{"compound": "the gas-phase reaction Ru(PhEt)(chd) → Ru(PhEt) + chd", "system": "PhEt: ethylbenzene, chd: 1,3-cyclohexadiene", "method": "a collision-limit estimate on ωB97M-V//PBE0-D3(BJ)", "remark": "not checked against measurements; unsure, as CCSD(T) disagrees", "upper limit of log10 k∞ (k∞ in s⁻¹) at 200 °C": -16.3, "upper limit of log10 k∞ (k∞ in s⁻¹) at 300 °C": -9.8, "upper limit of log10 k∞ (k∞ in s⁻¹) at 400 °C": -5.3}
{"compound": "gas-phase reaction Si(OMe)3(OtBu) → Si(OMe)3 + OtBu", "method": "a collision-limit estimate on CCSD(T)//PBE0-D3(BJ)", "remark": "not checked against measurements", "upper limit of log10 k∞ (k∞ in s⁻¹) at 200 °C": -38.6, "upper limit of log10 k∞ (k∞ in s⁻¹) at 300 °C": -28.3, "upper limit of log10 k∞ (k∞ in s⁻¹) at 400 °C": -21.1}
{"compound": "gas-phase reaction [Li(NMe2)]2 → 2 Li(NMe2)", "method": "a collision-limit estimate on ωB97M(2)//PBE0-D3(BJ)", "remark": "not checked against measurements", "upper limit of log10 k∞ (k∞ in s⁻¹) at 200 °C": -6.8, "upper limit of log10 k∞ (k∞ in s⁻¹) at 300 °C": -2.4, "upper limit of log10 k∞ (k∞ in s⁻¹) at 400 °C": 0.7}
{"compound": "the gas-phase reaction NbBr3 → NbBr2 + Br", "method": "a collision-limit estimate on r²SCAN-D4//PBE0-D3(BJ)", "remark": "not checked against measurements", "upper limit of log10 k∞ (k∞ in s⁻¹) at 200 °C": -24.1, "upper limit of log10 k∞ (k∞ in s⁻¹) at 300 °C": -17.1, "upper limit of log10 k∞ (k∞ in s⁻¹) at 400 °C": -12.1}